[PET-OMAD-S (machine-learned potential)] HfSiTe (hafnium silicon telluride) (P4/nmm), Br substituting for Te, 1-in-8 replacement (remark: doubtful: it includes the strain energy of another functional's geometry): substitution energy E_sub = -0.55 eV
[PBE+rVV10L] SrCuNiAs₂ (I4̄m2), Bi substituting for As, 1-in-10 replacement (remark: doubtful: it includes the strain energy of another functional's geometry): substitution energy E_sub = 0.93 eV